compound	symmetry	method	remark	heat of formation [eV/atom]
rhombohedral CsRbHCl	R3m	PBEsol+D3(BJ)	-	-1.3
TaSnS4	P21/m	r2SCAN+rVV10	-	-0.9
CdHgSeTe	Cm	DFT (r2SCAN)	-	-0.4
monoclinic SrRhO$_4$	C2/c	DFT (LDA)	doubtful: it includes the strain energy of another functional's geometry	-1.7
rhombohedral Ca$_4$RhAu$_3$	R$\bar{3}$m	DFT (PBEsol)	-	-0.6
tetragonal PdCuGa	I4mm	DFT (PBEsol)	-	-0.4
orthorhombic Sc$_2$Zn$_3$Ge	Fmmm	vdW-DF3-opt2	-	-0.5
triclinic AgAu$_5$In$_4$Sb$_4$	P$\bar{1}$	DFT (PBEsol)	-	-0.1
orthorhombic PbSn$_2$Te$_3$	Immm	DFT (r2SCAN)	-	-0.3
trigonal CoAg$_4$Cu$_3$	P3m1	DFT (r2SCAN)	doubtful: it includes the strain energy of another functional's geometry	0.2
monoclinic Ca$_4$Ru$_2$CoIrSn$_8$	Cm	DFT (PBEsol)	-	-0.5
orthorhombic AlIn$_3$O$_4$	Amm2	MACE-MPA-0+D3(BJ) (machine-learned potential)	-	-1.7
BiGaO3	Pcca	SevenNet-0 (machine-learned potential)	-	-1.6
tetragonal Y$_2$FeAl$_5$Ga	I4mm	DFT (r2SCAN)	doubtful	-0.5
orthorhombic PbSnSe$_2$	Cmmm	BEEF-vdW	doubtful: it includes the strain energy of another functional's geometry	-0.5
tetragonal Ag$_7$Cu$_3$	P4mm	r2SCAN+SOC	doubtful: it includes the strain energy of another functional's geometry	0.1